{"compound": "Fm-3m Pt(100)/C2/m NbAs2(20-1)", "method": "r2SCAN+rVV10", "work of separation [J/m²]": 3.55, "shortest distance across [Å]": 2.38, "contact potential [eV]": 0.751}
{"compound": "Pna21 BeSiN2(100) on I41/a NbO2(100)", "method": "r2SCAN+rVV10 with HSE06 band edges", "valence offset (film less substrate) [eV]": -1.71, "conduction offset (film less substrate) [eV]": 3.28}